Calculated properties

## bare Ir(111), C atom (in CH3In; bonded to 3 H and In) of reacted InMe3 (split into CH3In (on Ir) and 2 × CH3 (on Ir)), coverage 0.98 per nm²
RPBE ΔSCF on r²SCAN+rVV10 geometries results
remark: not checked against measurements; other products may be lower; a charge-transfer final state, so the main line may lie higher
C 1s core-electron binding energy shift (ΔCEBE) from C attached to 3 H and one In in gaseous Me3In, with the substrate's pre-adsorption work function φ added: -0.25 eV